Calculated properties

| Crystal | Space group | System | Theory | Remark | Result |
|---|---|---|---|---|---|
| 4H-SiC | P63mc | Be on C's site, 4H polytype, charge +4, on the C site with 4 Si at 1.89 Å, atom: Be with 3 C at 1.83 Å and 6 Si at 2.31 to 2.39 Å, part of the defect | r²SCAN ΔSCF | such values missed their lab check, which had only other elements | Be 1s core-level binding energy shift relative to substitutional Be on the Si site in charge state -2 4.94 eV |
| hexagonal boron nitride | - | pair made of a Si atom occupying a B lattice site and a Be atom occupying a B lattice site, at the measured lattice, charge 0, atom: Be with 3 N at 1.54 to 1.56 Å, part of the defect | PBEsol ΔSCF on r²SCAN geometries | such values missed their lab check, which had only other elements | Be 1s core-level binding energy shift relative to substitutional Be on the B site in charge state -1 1.18 eV |
| zinc-blende indium monophosphide | F$\bar{4}$3m | pair made of a P monovacancy and a Be atom occupying an In lattice site, charge 0, atom: Be with 3 P at 2.14 Å, part of the defect | r²SCAN ΔSCF | such values missed their lab check, which had only other elements; one k-point can split like atoms by about 0.3 eV | Be 1s core-level binding energy shift relative to substitutional Be on the In site in charge state -1 0.58 eV |
| wurtzite BeO | P63mc | vacancy of O next to interstitial H, charge -3, atom: Be with 1 H at 1.33 Å, 1 O at 1.80 Å and 4 Be at 1.89 to 2.04 Å, 1.3 Å from the defect | r²SCAN ΔSCF | such values missed their lab check, which had only other elements | Be 1s core-level binding energy shift from the defect-free crystal -5.74 eV |